{"compound": "CuAgB2S4", "space_group": "I-4, no. 82", "system": "+1.2% isotropic strain within the (100) plane", "method": "HSE", "calculated bandgap energy [eV]": 2.94}
{"compound": "BaBeSbH", "space_group": "P3m1", "method": "r²SCAN+D4", "formation energy [eV per atom]": -0.77}
{"compound": "GaAlS2Se", "space_group": "Cm, no. 8", "method": "mTASK", "electron effective mass m* [m_e]": 0.44}
{"compound": "Sr2ZnGa3Al4", "space_group": "P-4m2, no. 115", "method": "r²SCAN+SOC", "V/N [Å^3/atom]": 21.0}
{"compound": "Be2SnGeP4", "space_group": "I-4", "system": "-1.5% biaxial strain in the (001) plane, other dimensions held", "method": "r²SCAN", "calculated bandgap energy [eV]": 1.09}
{"compound": "chalcostibite CuSbS2", "method": "DD-RSH-CAM", "calculated minimum direct band gap [eV]": 1.712, "experimental value": "smallest direct gap 1.6 eV (300 K, optical absorption)"}
{"compound": "HgZn3Se2Te2", "space_group": "R3m", "system": "+1% uniaxial strain along [1-100]", "method": "HSE", "calculated minimum direct band gap [eV]": 0.450, "E(ε) − E(0) [meV atom⁻¹]": 0.510, "applied uniaxial stress (σ > 0 for tension) [GPa]": 0.593}
{"compound": "Ge4SSeTe2", "space_group": "R3m", "system": "at 4.5 GPa", "method": "HSE", "calculated minimum direct band gap [eV]": 0.592}